{"formula": "La3Ti2N6", "sg": "I4/mmm", "case": "(101) surface, 3.9 Å film", "xc": "r²SCAN+SOC", "density of states N(E) averaged over approximately EF ± 0.2 eV [states/eV per atom]": 0.629}
{"formula": "ZrSn3Se8", "sg": "P2/m", "case": "sheet, 2 layers", "xc": "SOGGA", "IP [eV]": 5.80}
{"formula": "CaIn2Ga2", "sg": "I4/mmm", "case": "(100) surface, 4.6 Å film", "xc": "HISS", "remark": "doubtful", "density of states N(E) averaged over approximately EF ± 0.2 eV [states/eV per atom]": 0.384}
{"formula": "SnGe2Si4", "sg": "Imm2, orthorhombic", "case": "point defect Si_Ge[0] (next to 2 Ge and 2 Sn), relative to the pure elements, supercell of 28 atoms", "xc": "r²SCAN", "formation enthalpy [eV]": 0.09}
{"formula": "layered lithium niobite", "case": "point defect Ca_Nb, 1 out of 8", "xc": "GGA-PBEsol", "remark": "doubtful", "substitution energy [eV]": 2.15}
{"formula": "PdLa2O2", "sg": "I4/mmm, tetragonal", "xc": "GGA-PBEsol", "cell volume per atom [Å³/atom]": 19.9}
{"formula": "SnCs2Cl3Br", "sg": "I4mm, tetragonal", "case": "point defect Sb_Sn, 1 out of 5", "xc": "HSE06", "net μ_spin per cell [μ_B]": 1, "largest atomic spin magnetic moment [μ_B]": 0.533}
{"formula": "InGaPAs", "sg": "Pmm2", "case": "(100) surface, 10.1 Å film", "xc": "LAK", "remark": "doubtful: it includes the strain energy of another functional's geometry", "surface energy [J m-2]": 0.66}